Calculated properties

aqueous reaction of water with the SiGe model cluster Si(GeH3)(OH)F-GeH3 that breaks the Si–Ge bond, 3 further explicit waters, in pure water, associative path; ωB97M-V/SMD//B3LYP-D4 (remark: this method missed its lab check); Gibbs free energy of the reactant complex relative to the separated reactants at 25 °C 11.5 kJ/mol; ΔG(separated reactants → TS1) for Si-O formation with 2 H transfers at 25 °C 60.0 kJ/mol; free-energy difference at 25 °C (first intermediate, an adduct, minus separated reactants) 59.0 kJ/mol; ΔG‡(TS2) with respect to the separated reactants for Si–Ge bond scission at 25 °C 69.5 kJ/mol; Gibbs free energy change at 25 °C from the separated reactants to the second intermediate, with the bond broken and a new group bonded to the central atom 44.2 kJ/mol; G_rel of the 3rd TS (2 H transfers, T = 25 °C, separated reactants as reference) 50.1 kJ/mol
the aqueous cleavage of the Si-O bond of SiF-O at a corner of the cube Si8O12, whose other corners bear H (a cluster model of SiO2) by water, 3 further explicit waters, in pure water, associative path; r2SCAN-D4/SMD//B3LYP-D4 (remark: this method missed its lab check); Gibbs free energy of the reactant complex relative to the separated reactants at 25 °C 20.3 kJ/mol; ΔGIM relative to the sum of the isolated reactants (adduct intermediate, T = 25 °C) 47.1 kJ/mol; Gibbs free energy ΔG at 25 °C of the second transition state, involving cleavage of the Si–O bond and 2 hydrogen transfers, referenced to infinitely separated reactants 58.6 kJ/mol; relative free energy of the product complex (PC) at 25 °C, with the sum of the isolated reactants set to zero 7.3 kJ/mol
reaction of Si(OH)3–NHBH2 (model compound for SiBN) with HF and the H3O⁺ ion that cleaves the Si–N linkage in water, 3 further explicit waters, etchant at 1 mol/L, its parts already together, associative path; ωB97M-V/C-PCM//B3LYP-D4 (remark: this method missed its lab check); Gibbs free energy of the reactant complex relative to the separated reactants at 25 °C 19.5 kJ/mol
hydrolytic cleavage of the silicon–oxygen bond of the SiGe model compound Si(GeH3)3-OH facilitated by aqueous H3PO4, 3 further explicit waters, etchant at 1 mol/L, associative path; LC-ωPBE-D3(BJ)/SMD//B3LYP-D4 (remark: this method missed its lab check); Gibbs free energy of the reactant complex relative to the separated reactants at 25 °C 12.2 kJ/mol; ΔG(separated reactants → TS1) for Si-O formation with 2 H transfers at 25 °C 73.5 kJ/mol; ΔGIM relative to the sum of the isolated reactants (adduct intermediate, T = 25 °C) 67.2 kJ/mol; Gibbs free energy ΔG at 25 °C of the second transition state, involving cleavage of the Si–O bond and 2 hydrogen transfers, referenced to infinitely separated reactants 72.5 kJ/mol; relative free energy of the product complex (PC) at 25 °C, with the sum of the isolated reactants set to zero 13.2 kJ/mol
the aqueous cleavage of the Si-C bond of Si(OH)F2-CH3 (a cluster model of a low-k organosilicate) by F⁻ with NH4⁺, 3 further explicit waters, etchant at 1 mol/L, its parts already together, associative path; DLPNO-CCSD(T)/CBS//B3LYP-D4 plus ωB97M-V/SMD solvation (remark: this method missed its lab check); Gibbs free energy of the reactant complex relative to the separated reactants at 25 °C 19.8 kJ/mol; ΔG_TS1 relative to the sum of the isolated reactants (Si–F bond making, T = 25 °C) 34.6 kJ/mol; free-energy difference at 25 °C (first intermediate, an adduct, minus separated reactants) 12.8 kJ/mol; TS2 free energy at 25 °C referenced to infinitely separated reactants (Si-O bond forming, 2 H transfers) 138.9 kJ/mol; ΔG(separated reactants → adduct Int2) at 25 °C 125.6 kJ/mol; G_rel of the 3rd TS (2 H transfers, T = 25 °C, separated reactants as reference) 135.1 kJ/mol
the aqueous oxidation of the Ge-Ge bond of GeH(GeH3)(OH)-GeH3 (a cluster model of germanium) by H2SO5, 3 further explicit waters, etchant at 1 mol/L, its parts already together, multistep oxidation; ωB97M-V/SMD//B3LYP-D4 (remark: this method missed its lab check); Gibbs free energy of the reactant complex relative to the separated reactants at 25 °C 5.4 kJ/mol; free-energy difference at 25 °C (first intermediate, an adduct, minus separated reactants) 12.8 kJ/mol; ΔG(separated reactants → adduct Int2) at 25 °C 18.8 kJ/mol; relative free energy of the product complex (PC) at 25 °C, with the sum of the isolated reactants set to zero -379.4 kJ/mol
the aqueous cleavage of the Si-P bond of SiH2(OH)-PH2 (a cluster model of phosphorus-doped silicon) by water (helped by NH3), 3 further explicit waters, etchant at 1 mol/L, associative path; PBE0-D3(BJ)/SMD//B3LYP-D4 (remark: this method missed its lab check); Gibbs free energy of the reactant complex relative to the separated reactants at 25 °C 9.3 kJ/mol; Gibbs free energy of the first transition state (Si-O bond formation and H transfer) relative to the separated reactants at 25 °C 44.0 kJ/mol; free-energy difference at 25 °C (first intermediate, an adduct, minus separated reactants) 34.3 kJ/mol; ΔG‡(TS2) with respect to the separated reactants for Si–P bond scission at 25 °C 41.7 kJ/mol; Gibbs free energy change at 25 °C from the separated reactants to the second intermediate, with the bond broken and a new group bonded to the central atom 9.2 kJ/mol; ΔG(TS3, H transfer) vs. separated reactants at 25 °C 14.1 kJ/mol
breaking of the Si-N bond by F⁻(aq) in silicon nitride modeled as the cluster Si(NH2)3-NH2, 6 further explicit waters, etchant at 1 mol/L, associative path; LC-ωPBE-D3(BJ)/SMD//B3LYP-D4 (remark: this method missed its lab check); Gibbs free energy of the reactant complex relative to the separated reactants at 25 °C 7.5 kJ/mol; ΔG_TS1 relative to the sum of the isolated reactants (Si–F bond making, T = 25 °C) 44.0 kJ/mol; free-energy difference at 25 °C (first intermediate, an adduct, minus separated reactants) 34.2 kJ/mol; ΔG of TS2 vs. separated reactants (H transfer, 25 °C) 31.4 kJ/mol; ΔG(separated reactants → adduct Int2) at 25 °C 15.9 kJ/mol; G(TS3, Si-N breaking) − ΣG(isolated reactants) at 25 °C 38.5 kJ/mol
Si–C scission (cluster: Si(OH)3-CH3, model for: low-k SiCOH, etchant: aq. F⁻), 1 further explicit water, etchant at 1 mol/L, associative path; LC-ωPBE-D3(BJ)/SMD//B3LYP-D4 (remark: this method missed its lab check; with so few waters the separated reactants lie too high, so the etchant seems too reactive); Gibbs free energy of the reactant complex relative to the separated reactants at 25 °C -6.6 kJ/mol; ΔG_TS1 relative to the sum of the isolated reactants (Si–F bond making, T = 25 °C) 23.3 kJ/mol; ΔGIM relative to the sum of the isolated reactants (adduct intermediate, T = 25 °C) 17.7 kJ/mol; TS2 free energy relative to the reactants at infinite separation (Si-C breaking, transfer of 2 H, T = 25 °C) 143.2 kJ/mol; relative free energy of the product complex (PC) at 25 °C, with the sum of the isolated reactants set to zero -84.0 kJ/mol
the aqueous oxidation of the Si-H bond of Si(SiH3)(OH)2-H (a cluster model of silicon) by ClO⁻, 3 further explicit waters, etchant at 1 mol/L, multistep oxidation; r2SCAN-D4/SMD//B3LYP-D4 (remark: this method missed its lab check); Gibbs free energy of the reactant complex relative to the separated reactants at 25 °C 0.7 kJ/mol; ΔG_TS1 relative to the sum of the isolated reactants (Si–O bond making, T = 25 °C) 26.8 kJ/mol; ΔGIM relative to the sum of the isolated reactants (adduct intermediate, T = 25 °C) 21.5 kJ/mol; relative Gibbs free energy of transition state 2 vs. separated reactants, H–O bond forming, Si–H and O–Cl bonds breaking, at 25 °C 26.5 kJ/mol; relative free energy of the product complex (PC) at 25 °C, with the sum of the isolated reactants set to zero -424.2 kJ/mol
the aqueous oxidation of the Si-Si bond of SiF3-SiH2CH3 (a cluster model of carbon-doped silicon) by HO2⁻, 3 further explicit waters, etchant at 1 mol/L, multistep oxidation; LC-ωPBE-D3(BJ)/SMD//B3LYP-D4 (remark: this method missed its lab check); Gibbs free energy of the reactant complex relative to the separated reactants at 25 °C 18.0 kJ/mol; ΔGIM relative to the sum of the isolated reactants (adduct intermediate, T = 25 °C) -40.6 kJ/mol; ΔG(TS2) vs. separated reactants (Si–O forming, Si–Si and O–O breaking, 25 °C) 10.7 kJ/mol; relative free energy of the product complex (PC) at 25 °C, with the sum of the isolated reactants set to zero -603.1 kJ/mol
aqueous cleavage of the Si-O bond of Si(OH)3-OAs(OH)2 (a cluster model of arsenic-doped oxide) by HF with H3PO4, 3 further explicit waters, etchant at 1 mol/L, its parts already together, associative path; ωB97M-V/SMD//B3LYP-D4 (remark: this method missed its lab check); Gibbs free energy of the reactant complex relative to the separated reactants at 25 °C 17.0 kJ/mol; Gibbs free energy of the first transition state (Si-F bond formation and H transfer) relative to the separated reactants at 25 °C 52.3 kJ/mol; free-energy difference at 25 °C (first intermediate, an adduct, minus separated reactants) 22.8 kJ/mol; ΔG of TS2 vs. separated reactants (H transfer, 25 °C) 28.4 kJ/mol; ΔG(separated reactants → adduct Int2) at 25 °C 24.1 kJ/mol; G(TS3, Si-O breaking) − ΣG(isolated reactants) at 25 °C 38.9 kJ/mol
the aqueous cleavage of the Sn-O bond of Sn(OH)3-OZn(OH)(H2O)2 (a cluster model of an oxide of In, Ga, Zn or Sn, such as IGZO or ITO) by HF with H3O⁺, 3 further explicit waters, etchant at 1 mol/L, its parts already together, a path on which the metal first binds the new group; r2SCAN-D4/SMD//B3LYP-D4 (remark: this method missed its lab check; includes the metal's uptake of water; the metal may hold too few waters; forms with a further bridge, which can be much lower, were left out); Gibbs free energy of the reactant complex relative to the separated reactants at 25 °C -159.3 kJ/mol
acid hydrolysis of the In–P bond in the InP cluster model In(OH)2(H2O)-PH2 by aqueous H3O⁺, no further explicit waters, etchant at 1 mol/L, hydrolysis; PBE0-D3(BJ)/SMD//B3LYP-D4 (remark: this method missed its lab check; includes the metal's uptake of water; the metal may hold too few waters; with so few waters the separated reactants lie too high, so the etchant seems too reactive); Gibbs free energy of the reactant complex relative to the separated reactants at 25 °C -94.6 kJ/mol; TS1 free energy relative to the separate reactants at 25 °C (2 H transfers) 2.3 kJ/mol; G_rel of the intermediate (bond retained, no new ligand but H₂O on the metal, T = 25 °C, isolated reactants as zero) -51.3 kJ/mol; relative free energy of the product complex (PC) at 25 °C, with the sum of the isolated reactants set to zero -21.4 kJ/mol
oxidation of the Si-Ge linkage of the cluster SiH3-GeH3, modelling SiGe, by aqueous CH₃COOOH in the presence of HF, 3 further explicit waters, etchant at 1 mol/L, its parts already together, one-step oxidation; r2SCAN-D4/SMD//B3LYP-D4 (remark: this method missed its lab check); Gibbs free energy of the reactant complex relative to the separated reactants at 25 °C 27.3 kJ/mol; relative Gibbs energy of the TS referenced to separated reactants (Si-O forms, Ge-O forms, Si-Ge breaks, O-O breaks, 2 H transfers, 25 °C) 77.1 kJ/mol; relative free energy of the product complex (PC) at 25 °C, with the sum of the isolated reactants set to zero -396.8 kJ/mol
SiF3-H + H2O2 + F⁻ reaction in water oxidizing the Si-H bond, 3 further explicit waters, etchant at 1 mol/L, its parts already together, multistep oxidation; ωB97M-V/SMD//B3LYP-D4 (remark: this method missed its lab check); Gibbs free energy of the reactant complex relative to the separated reactants at 25 °C 17.5 kJ/mol; free-energy difference at 25 °C (first intermediate, an adduct, minus separated reactants) 10.0 kJ/mol; G(TS2) − G(separated reactants) for the Si–O bond-forming and H-transfer step at 25 °C 27.1 kJ/mol; ΔG(separated reactants → adduct Int2) at 25 °C 0.5 kJ/mol; G(TS3, Si-O breaking) − ΣG(isolated reactants) at 25 °C 7.1 kJ/mol; Gibbs energy ΔG at 25 °C of the third intermediate (an adduct) referenced to infinitely separated reactants -3.5 kJ/mol
the aqueous cleavage of the Si-O bond of Si(OH)3-OSiH3 (a cluster model of SiO2) by H3PO4, no further explicit waters, etchant at 1 mol/L, associative path; DLPNO-CCSD(T)/CBS//B3LYP-D4 plus ωB97M-V/SMD solvation (remark: this method missed its lab check); Gibbs free energy of the reactant complex relative to the separated reactants at 25 °C 14.9 kJ/mol; Gibbs free energy of the first transition state (Si-O bond formation and H transfer) relative to the separated reactants at 25 °C 85.0 kJ/mol; ΔGIM relative to the sum of the isolated reactants (adduct intermediate, T = 25 °C) 61.6 kJ/mol; relative free energy of the product complex (PC) at 25 °C, with the sum of the isolated reactants set to zero 27.7 kJ/mol
the aqueous cleavage of the Hf-O bond of Hf(OH)3-OZr(OH)3 (a cluster model of doped or mixed HfO2) by water, 3 further explicit waters, in pure water, hydrolysis; r2SCAN-D4/SMD//B3LYP-D4 (remark: this method missed its lab check; includes the metal's uptake of water; the metal may hold too few waters; forms with a further bridge, which can be much lower, were left out); Gibbs free energy of the reactant complex relative to the separated reactants at 25 °C -93.1 kJ/mol; ΔG‡ (Hf–O cleavage, 25 °C, vs. separated reactants) -46.1 kJ/mol; relative free energy of the product complex (PC) at 25 °C, with the sum of the isolated reactants set to zero -60.8 kJ/mol
acid hydrolysis of the Si–N bond in the silicon nitride cluster model Si(NH2)2(OH)-NHSiH3 by H3O⁺ in aqueous solution, 2 further explicit waters, etchant at 1 mol/L, associative path; DLPNO-CCSD(T)/CBS//B3LYP-D4 plus ωB97M-V/SMD solvation (remark: this method missed its lab check); Gibbs free energy of the reactant complex relative to the separated reactants at 25 °C -29.9 kJ/mol; ΔG_TS1 relative to the sum of the isolated reactants (Si–O bond making, T = 25 °C) -10.1 kJ/mol; free-energy difference at 25 °C (first intermediate, an adduct, minus separated reactants) -20.2 kJ/mol; ΔG‡ of TS2 (3 H transfers) measured from the separated reactants at 25 °C -5.7 kJ/mol; ΔG(separated reactants → adduct Int2) at 25 °C -79.9 kJ/mol; Gibbs energy ΔG at 25 °C of the third intermediate (an adduct) referenced to infinitely separated reactants -40.1 kJ/mol
the aqueous oxidation of the Al-P bond of Al(OH)2(H2O)-PH2 (a cluster model of AlP) by H2O2, 3 further explicit waters, etchant at 1 mol/L, multistep oxidation; PBE0-D3(BJ)/SMD//B3LYP-D4 (remark: this method missed its lab check; includes the metal's uptake of water; the metal may hold too few waters); Gibbs free energy of the reactant complex relative to the separated reactants at 25 °C -17.1 kJ/mol; free energy of activation for step 1 (hydrogen transfer) relative to the separate reactants at 25 °C 20.0 kJ/mol; ΔG_INT1 vs. separate reactants (bond unbroken, no new ligand other than H2O on the metal, 25 °C) -23.4 kJ/mol; Gibbs free energy change ΔG on going from the separated reactants to the second TS (Al–O bond formation) at 25 °C -16.3 kJ/mol; relative Gibbs energy ΔG of INT2 (bond uncleaved, incoming non-water group bound to the metal, 25 °C, separated reactants as zero) -27.4 kJ/mol; G_rel of the 3rd TS (2 H transfers, T = 25 °C, separated reactants as reference) -10.9 kJ/mol
the aqueous cleavage of the Si-Si bond of SiH(SiH3)2-SiH3 (a cluster model of silicon) by HF, no further explicit waters, etchant at 1 mol/L, direct path with no adduct; LC-ωPBE-D3(BJ)/SMD//B3LYP-D4 (remark: this method missed its lab check); Gibbs free energy of the reactant complex relative to the separated reactants at 25 °C 17.7 kJ/mol; TS ΔG relative to infinitely separated reactants, Si-F bond formation, Si-Si bond cleavage and H transfer, 25 °C 192.4 kJ/mol; relative free energy of the product complex (PC) at 25 °C, with the sum of the isolated reactants set to zero -53.1 kJ/mol
aqueous reaction of water with the Sc2O3 model cluster ScCl2(H2O)-OSc(OH)2(H2O) that breaks the Sc–O bond, 3 further explicit waters, in pure water, hydrolysis; r2SCAN-D4/SMD//B3LYP-D4 (remark: this method missed its lab check; includes the metal's uptake of water; the metal may hold too few waters; forms with a further bridge, which can be much lower, were left out); Gibbs free energy of the reactant complex relative to the separated reactants at 25 °C -103.9 kJ/mol; ΔG‡ (Sc–O cleavage, 25 °C, vs. separated reactants) -54.6 kJ/mol; relative free energy of the product complex (PC) at 25 °C, with the sum of the isolated reactants set to zero -71.1 kJ/mol
oxidation of the Si-Ge bond in the SiGe cluster model Si(GeH3)(SiH3)(OH)-GeH3 by aqueous peracetic acid, 3 further explicit waters, etchant at 1 mol/L, multistep oxidation; r2SCAN-D4/SMD//B3LYP-D4 (remark: this method missed its lab check); Gibbs free energy of the reactant complex relative to the separated reactants at 25 °C 18.7 kJ/mol; ΔG(separated reactants → TS1) for Si-O formation with 2 H transfers at 25 °C 63.6 kJ/mol; ΔGIM relative to the sum of the isolated reactants (adduct intermediate, T = 25 °C) 55.9 kJ/mol; ΔG(isolated reactants → TS2) at 25 °C (Ge-O forms while Si-Ge and O-O break in TS2) 48.2 kJ/mol
Ge–Ge bond rupture on HF2⁻ attack in aqueous medium (germanium represented by the cluster GeH2(GeH3)–GeH3), 1 further explicit water, etchant at 1 mol/L, direct path with no adduct; LC-ωPBE-D3(BJ)/SMD//B3LYP-D4 (remark: this method missed its lab check; with so few waters the separated reactants lie too high, so the etchant seems too reactive); Gibbs free energy of the reactant complex relative to the separated reactants at 25 °C 31.7 kJ/mol; Gibbs energy of the transition state relative to the separated reactants (2 Ge-F bonds form, Ge-Ge breaks and H transfer, 25 °C) 160.3 kJ/mol; relative free energy of the product complex (PC) at 25 °C, with the sum of the isolated reactants set to zero 46.4 kJ/mol
cleavage of the Al–N bond by H3PO4 in water for the Al(NH2)2(NH3)-NHAl(NH2)2(NH3) cluster model of AlN, 3 further explicit waters, etchant at 1 mol/L, a path on which the metal first binds the new group; PBE0-D3(BJ)/SMD//B3LYP-D4 (remark: this method missed its lab check; includes the metal's uptake of water; the metal may hold too few waters; forms with a further bridge, which can be much lower, were left out); Gibbs free energy of the reactant complex relative to the separated reactants at 25 °C -334.2 kJ/mol; ΔG_TS1 relative to the sum of the isolated reactants (Al–O bond making, T = 25 °C) -316.2 kJ/mol; relative free energy of the pre-cleavage intermediate carrying a new non-aqua ligand on the metal (25 °C, sum of isolated reactants set to zero) -373.5 kJ/mol; ΔG‡(TS2) with respect to the separated reactants for Al–N bond scission at 25 °C -322.8 kJ/mol; relative free energy of the product complex (PC) at 25 °C, with the sum of the isolated reactants set to zero -412.1 kJ/mol
AlCl2(H2O)-PH2 + Br2 reaction in water (Al–P bond oxidation, cluster model of AlP), 3 further explicit waters, etchant at 1 mol/L, multistep oxidation; r2SCAN-D4/SMD//B3LYP-D4 (remark: this method missed its lab check; includes the metal's uptake of water; the metal may hold too few waters); Gibbs free energy of the reactant complex relative to the separated reactants at 25 °C -12.2 kJ/mol; Gibbs energy of the intermediate relative to the separated reactants (with the bond whole and no new group other than water on the metal after the oxidant has split, 25 °C) -250.9 kJ/mol; ΔG‡(TS2) with respect to the separated reactants for Al–P bond scission at 25 °C -245.3 kJ/mol; relative free energy of the product complex (PC) at 25 °C, with the sum of the isolated reactants set to zero -273.9 kJ/mol
cleavage of the In–O bond by HBr in water for the In(OH)2(H2O)-OIn(OH)2(H2O) cluster model of In2O3, 3 further explicit waters, etchant at 1 mol/L, its parts already together, a path on which the metal first binds the new group; LC-ωPBE-D3(BJ)/SMD//B3LYP-D4 (remark: this method missed its lab check; includes the metal's uptake of water; the metal may hold too few waters; forms with a further bridge, which can be much lower, were left out); Gibbs free energy of the reactant complex relative to the separated reactants at 25 °C -98.7 kJ/mol
oxidation of the Si-Si linkage in Si(SiH3)(OH)2-SiH3 (a molecular model of silicon) in aqueous media with H2O2 as the oxidant, 6 further explicit waters, etchant at 1 mol/L, multistep oxidation; LC-ωPBE-D3(BJ)/SMD//B3LYP-D4 (remark: this method missed its lab check); Gibbs free energy of the reactant complex relative to the separated reactants at 25 °C 17.2 kJ/mol; ΔGIM relative to the sum of the isolated reactants (adduct intermediate, T = 25 °C) 70.3 kJ/mol; ΔG(TS2) vs. separated reactants (Si–O formation, Si–Si and O–O scission, H transfer, 25 °C) 110.4 kJ/mol; relative free energy of the product complex (PC) at 25 °C, with the sum of the isolated reactants set to zero -521.9 kJ/mol
SiH(GeH3)2-GeH3 + NH4⁺/F⁻ (aqueous Si–Ge cleavage, SiGe cluster model), 3 further explicit waters, etchant at 1 mol/L, its parts already together, associative path; LC-ωPBE-D3(BJ)/SMD//B3LYP-D4 (remark: this method missed its lab check); Gibbs free energy of the reactant complex relative to the separated reactants at 25 °C 28.8 kJ/mol; free-energy difference at 25 °C (first intermediate, an adduct, minus separated reactants) 68.5 kJ/mol; Gibbs free energy change at 25 °C from the separated reactants to the second intermediate, with the bond broken and a new group bonded to the central atom 105.3 kJ/mol; Gibbs free energy of TS3 (Si–O bond formation with H transfer) relative to the separated reactants at 25 °C 109.6 kJ/mol; relative free energy of the product complex (PC) at 25 °C, with the sum of the isolated reactants set to zero 7.5 kJ/mol
cleavage of the Ge–O bond by H3PO4 in water for the GeH(SiH3)2-OH cluster model of SiGe, 3 further explicit waters, etchant at 1 mol/L, associative path; ωB97M-V/C-PCM//B3LYP-D4 (remark: this method missed its lab check); Gibbs free energy of the reactant complex relative to the separated reactants at 25 °C 17.1 kJ/mol; Gibbs free energy of the first transition state (Ge-O bond formation and H transfer) relative to the separated reactants at 25 °C 45.3 kJ/mol; ΔGIM relative to the sum of the isolated reactants (adduct intermediate, T = 25 °C) 3.3 kJ/mol; relative free energy of the product complex (PC) at 25 °C, with the sum of the isolated reactants set to zero -3.7 kJ/mol
Ge(OH)3-OSiH3 + OH⁻ reaction (aqueous, Ge-O cleavage, SiGe oxide cluster model), no further explicit waters, etchant at 1 mol/L, associative path; PBE0-D3(BJ)/SMD//B3LYP-D4 (remark: this method missed its lab check; with so few waters the separated reactants lie too high, so the etchant seems too reactive); Gibbs free energy of the reactant complex relative to the separated reactants at 25 °C -57.0 kJ/mol; Gibbs free energy of the first transition state (Ge-O bond formation and H transfer) relative to the separated reactants at 25 °C -12.3 kJ/mol; ΔGIM relative to the sum of the isolated reactants (adduct intermediate, T = 25 °C) -73.3 kJ/mol; ΔG‡(TS2) with respect to the separated reactants for Ge–O bond scission at 25 °C -41.6 kJ/mol; relative free energy of the product complex (PC) at 25 °C, with the sum of the isolated reactants set to zero -57.2 kJ/mol
cleavage of the In–O bond by HCl in water for the InCl2(H2O)-OIn(OH)2(H2O) cluster model of In2O3, 3 further explicit waters, etchant at 1 mol/L, its parts already together, a path on which the metal first binds the new group; r2SCAN-D4/SMD//B3LYP-D4 (remark: this method missed its lab check; includes the metal's uptake of water; the metal may hold too few waters; forms with a further bridge, which can be much lower, were left out); Gibbs free energy of the reactant complex relative to the separated reactants at 25 °C -78.6 kJ/mol; ΔG_TS1 relative to the sum of the isolated reactants (In–Cl bond making, T = 25 °C) -72.3 kJ/mol; relative free energy of the pre-cleavage intermediate carrying a new non-aqua ligand on the metal (25 °C, sum of isolated reactants set to zero) -103.8 kJ/mol; ΔG‡(TS2) with respect to the separated reactants for In–O bond scission at 25 °C -66.3 kJ/mol; relative free energy of the product complex (PC) at 25 °C, with the sum of the isolated reactants set to zero -71.0 kJ/mol